Formula	Space group	System	Functional	Result
MgZn5STe3Se2	Pm	-	DFT-LDA	mean electron mass 0.11 electron masses
Co2GaGe	Fm-3m	-	GGA-PBEsol	bulk modulus 191 GPa
CdSc2SnO6	R3	uniaxial strain ∥ [0001]: +0.5%	TASK	calculated smallest direct gap 4.256 eV
Pt2VTeSe5	Cm	-	PBEsol+SOC	net moment 0.1 μB per atom